H-terminated Si(110) (one H per surface Si atom), etch step (*Si)(*SiH)SiCl2 + HCl(g) → (*SiH)SiCl3 + *SiH (HCl breaking the Si-Si back bond; once the site has reacted with 1 HCl), computational cell spanning 1.25 nm² in the surface plane
functional: r2SCAN+rVV10
remark: the group breaks off before the etchant binds
transition-state shift in the cell's outward dipole moment, referenced to the surface before the step: 0.22 e Å
partial atomic charge (Hirshfeld) of the reacting Cl in the transition structure: -0.04 e
partial atomic charge (Hirshfeld) of the reacting H in the transition structure: 0.05 e